DFT results

With DFT-PBEsol, we obtain for AuNiO2 (space group P63/mmc) a lattice constant a of 2.918 Å, a lattice constant c of 12.10 Å, a density of 10.71 g/cm³ and a mean distance to the nearest neighbour of 1.971 Å.
With DFT-PBE, we obtain for InCu₃O₂ (space group Pmma) (remark: without LO-TO splitting) a top optical phonon of 582 cm⁻¹.